DFT results

At the HSE12s level, Ge1 Si4 Sn3 (space group P2) shows a volume of 25 Å³ per atom.
At the revTPSS level, Mg2NiIr (space group Fm-3m) shows a volume of 14 Å³ per atom.
At the HSE03 level, Pd5 Sn7 (space group I4mm) shows a volume of 21 Å³ per atom.
At the WC level, H4 Lu1 Y1 (space group P4/nmm) (superlattice with 2/2 periodicity) shows a volume of 11 Å³ per atom.